DFT results

* La$_{6}$Ir$_{3}$Ag in P2$_{1}$/m, #11, 193Ir Mössbauer spectrum: r2SCAN meta-GGA mean isomer shift against Ir metal 3.51 mm/s
* Hf$_{3}$RuIr$_{2}$ in Cmmm, #65, 193Ir Mössbauer spectrum: r2SCAN meta-GGA mean isomer shift against Ir metal 1.38 mm/s
* Ir5In2B4 in Cm, 193Ir Mössbauer spectrum: r2SCAN meta-GGA mean isomer shift against Ir metal -0.15 mm/s
* MgNb$_{3}$Ir$_{4}$ in P4/mmm, #123, 193Ir Mössbauer spectrum: r2SCAN meta-GGA mean isomer shift against Ir metal 0.98 mm/s
* Mg$_{2}$Ir$_{3}$Sn in Cmmm, #65, 193Ir Mössbauer spectrum: r2SCAN meta-GGA mean isomer shift against Ir metal -0.85 mm/s
* W$_{2}$RuIr$_{5}$ in Amm2, #38, 193Ir Mössbauer spectrum: r2SCAN meta-GGA mean isomer shift against Ir metal 0.56 mm/s
* Sr$_{2}$Ir$_{3}$Ge$_{5}$ in Ibam, #72, 193Ir Mössbauer spectrum: r2SCAN meta-GGA mean isomer shift against Ir metal -0.08 mm/s
* Ca$_{2}$Ir$_{3}$In$_{9}$ in Cmcm, #63, 193Ir Mössbauer spectrum: r2SCAN meta-GGA mean isomer shift against Ir metal -0.85 mm/s